| formula | space group | method | result |
|---|---|---|---|
| Fe₂RhPd₃ | Cmmm | r2SCAN | Drude plasma frequency 5.19 eV; RMS Fermi velocity 5.33 ×10⁵ m/s; product of electrical resistivity ρ and carrier mean free path λ 12.6 ×10⁻¹⁶ Ω m²; minimum plasma energy ħω_p 4.97 eV; ω_p,max 5.50 eV; product of resistivity and electron mean free path along the most favourable axis 10.6 ×10⁻¹⁶ Ω m² |
| HfNbSi₂P₂ | P4mm | r2SCAN | average interband contribution to Im(ε) in the 800–2500 nm range 17 |
| MgTaPd₁₄ | P4/mmm | r2SCAN | Drude plasma frequency 3.98 eV; RMS Fermi velocity 3.31 ×10⁵ m/s; product of electrical resistivity ρ and carrier mean free path λ 12.7 ×10⁻¹⁶ Ω m²; minimum plasma energy ħω_p 3.66 eV; ω_p,max 4.13 eV; product of resistivity and electron mean free path along the most favourable axis 12.1 ×10⁻¹⁶ Ω m² |
| EuHgPb | P63mc | r2SCAN | density of electronic states at ε_F 0.17 per eV per atom |
| Sc₄TiPd₅ | P4/mmm | r2SCAN | E_f -0.8 eV atom⁻¹ |
| C₃₄H₂₆O₄ | P1̄ | r2SCAN+rVV10 shifted to the HSE06 gap | refractive index at 589 nm for light polarized at 46° to a 1.88; real part of the refractive index at 589 nm with the electric field 42° off the b axis 1.71; principal index of refraction at λ = 589 nm with vibration direction 28° from c 2.04 |
| CaFeSi₄O₁₀ | P4/ncc | r2SCAN+U | magnetization 0.22 T |
| Hf₂GeSb | R3m | r2SCAN | calculated bandgap 0.0 eV |
| FeZr₂S₄ | Cm | r2SCAN shifted to the HSE06 gap | real part of the refractive index at 589 nm with the electric field 12° off the b axis 2.40; principal index of refraction at λ = 589 nm with vibration direction 50° from c 2.74; refractive index at 589 nm for light polarized at 22° to a 3.03 |
| NaPuSn₂Te₄ | P2/m | r2SCAN+rVV10 | cell volume per atom 32 A^3/atom |
| Cs3Cd2Br5Cl2 | I4/mmm | r2SCAN+rVV10 | principal EFG component V_zz at the Cd site -2.91 ×10²¹ V/m²; EFG asymmetry parameter η at the Cd site 0.00; principal EFG component V_zz at the Cl site 8.00 ×10²¹ V/m²; EFG asymmetry parameter η at the Cl site 0.00; Cl NQCC (absolute value) 15.8 MHz; highest-frequency Cl NQR line 7.90 MHz |
| C₁₃H₁₃BrO₃S | P1̄ | r2SCAN+rVV10 | average QTAIM charge of C 0.18 e; average QTAIM charge of H 0.10 e; average QTAIM charge of O -1.21 e; average QTAIM charge of S 0.08 e; average QTAIM charge of Br -0.10 e |
| V₂WIr₅ | Pbam | r2SCAN | distance between the nearest vanadium and iridium atoms 2.67 angstrom; distance between the nearest tungsten and iridium atoms 2.70 angstrom |
| KCu₂TcCl₈ | P1̄ | r2SCAN+U+rVV10 | energy above the ground-state hull 49 meV atom⁻¹; ρ 3.10 g/cm^3 |
| ScTiCu₄ZnGa | P4/mmm | r2SCAN | resistivity × MFP, worst axis 15.8 ×10⁻¹⁶ Ω m² |
| CaFeSi₂ | P2₁/m | r2SCAN | net magnetization 0.0 Bohr magnetons per atom |
| MgGeO3 | P21/m | r2SCAN+rVV10 | effective hole mass for density of states calculations 8.3 m₀; VB effective density of states at room temperature 6e+20 cm^-3; splitting of the top two valence bands 0.00 eV |
| Bi₃VO₇ | P1̄ | r2SCAN | O 2p electron count per atom (filled states) 4.9; barycentre of the filled part of the O 2p band referenced to the valence band edge E_v -2.56 eV |
| Ca₃Au₈Sb | R3m | r2SCAN | orbital-resolved DOS at E_F for Ca 3d (eV⁻¹ per Ca atom) 0.24; orbital-resolved DOS at E_F for Au 5d (eV⁻¹ per Au atom) 0.077; orbital-resolved DOS at E_F for Sb 5s (eV⁻¹ per Sb atom) 0.046; orbital-resolved DOS at E_F for Sb 5p (eV⁻¹ per Sb atom) 0.52 |
| Cu₃Fe₄(PO₄)₆ | P1̄ | r2SCAN+U | cell volume per atom 11 A^3/atom |
| orthorhombic perovskite NaMgH₃ | - | r2SCAN | stiffness matrix element C11 81.3 GPa; stiffness matrix element C12 23.7 GPa; stiffness matrix element C13 16.8 GPa; stiffness matrix element C22 74.7 GPa; stiffness matrix element C23 23.3 GPa; stiffness matrix element C33 81.8 GPa |
| PdPt₃B₂ | Pm | r2SCAN | reflectivity at 450 nm 46 %; reflectivity at 550 nm 47 %; reflectivity at 633 nm 48 %; reflectivity at 650 nm 48 % |
| DyMnGe | Pnma | r2SCAN | Drude plasma frequency 1.95 eV; RMS Fermi velocity 1.80 ×10⁵ m/s; product of electrical resistivity ρ and carrier mean free path λ 25.0 ×10⁻¹⁶ Ω m²; minimum plasma energy ħω_p 1.86 eV; ω_p,max 2.03 eV; product of resistivity and electron mean free path along the most favourable axis 23.4 ×10⁻¹⁶ Ω m² |
| C₈H₆Br₄ | P1̄ | r2SCAN+rVV10 | CBM effective mass 3.60 m₀ |
| Y₆Au₅Sn | Cmmm | r2SCAN | small-sphere absorption in water over the 400–700 nm range 22 μm²/μm³; small-sphere absorption in water over the 700–1350 nm range 8.0 μm²/μm³ |
| Ti₄InGaN₂ | P6̄m2 | r2SCAN | Ga NQCC (absolute value) 61.4 MHz; highest-frequency Ga NQR line 30.7 MHz; principal EFG component V_zz at the N site 0.09 ×10²¹ V/m²; EFG asymmetry parameter η at the N site 0.00; N NQCC (absolute value) 0.044 MHz; highest-frequency N NQR line 0.033 MHz |
| NaAg2HCl4 | Fmm2 | r2SCAN shifted to the HSE06 gap | long-wavelength limit of the optical refractive index n_∞ 1.82; high-frequency dielectric constant 3.31; 589 nm refractive index 1.86; long-wavelength birefringence 0.151; Δn at 589 nm 0.163; Abbe no. 32 |
| BiAlO3 | Pmc21 | r2SCAN | E_f -2.3 eV atom⁻¹ |
| LaVSe₄ | P1̄ | r2SCAN+rVV10 | calculated direct band gap 1.25 eV |
| CuPtO2 | Pmmm | r2SCAN | Cu spin moment magnitude (with SOC) 0.42 μB |
| LaAu4Ga4 | P42/nmc | r2SCAN | Ga 4s electron count per atom (filled states) 1.2; occupied Ga 4s band centre relative to E_F -6.79 eV; Ga 4p electron count per atom (filled states) 2.3; occupied Ga 4p band centre relative to E_F -3.73 eV |
| MnPt2Zn | I4/mmm | r2SCAN | small-sphere absorption in water over the 400–700 nm range 11 μm²/μm³; small-sphere absorption in water over the 700–1350 nm range 3.3 μm²/μm³ |